## Au3 Ba2 Bi1 [No. 69]
r2SCAN results
ρλ figure of merit along the worst transport axis: 235 ×10⁻¹⁶ Ω m²

## Al3 Cu2 Hf2 Ni1 Y1 [No. 38]
r2SCAN results
ε2 at 0.5 eV excluding the intraband (Drude) term: 68
ε2 at 0.75 eV excluding the intraband (Drude) term: 44
ε2 at 1 eV excluding the intraband (Drude) term: 31
ε2 at 1.25 eV excluding the intraband (Drude) term: 23
ε2 at 1.5 eV excluding the intraband (Drude) term: 23
ε2 at 2 eV excluding the intraband (Drude) term: 20

## magnesium selenite [No. 62]
r2SCAN results
4p orbital population per Se atom (occupied states): 2.1
Se 4p-band center vs. VBM (occupied states): -4.64 eV
2p orbital population per O atom (occupied states): 5.1
O 2p-band center vs. VBM (occupied states): -2.51 eV

## Ga6 In1 Mg1 [No. 123]
r2SCAN results
avg. Bader vol. (Mg): 6.5 Å^3
avg. Bader vol. (In): 21.0 Å^3
avg. Bader vol. (Ga): 20.8 Å^3